We ran optPBE-vdW on In$_2$Ta$_2$CO$_7$ in P1 (pair in the middle configuration) and found that its calculated highest occupied to lowest unoccupied eigenvalue gap is 0.263 eV.
When the (001) facet of Co$_2$Ni in I4$_1$/amd (5.2 Å thick film) is calculated with PBEsol+SOC (remark: doubtful), the net magnetic moment μ is 1.4 μ_B/atom.
When the (110) facet of Sc$_4$AgZn in P4/mmm (9.2 Å thick film) is calculated with HSEsol, the work function Φ is 3.2 eV.
We ran PET-OMat-S (machine-learned potential) on a neutral selenium-on-sulfur antisite (Se$_{S}$) (next to 3 Sn) in TaSn$_2$S$_2$Se$_4$ in P3m1 (36-atom supercell, elemental reference states) (remark: doubtful: it includes the strain energy of another functional's geometry) and found that its defect formation energy is 0.1 eV.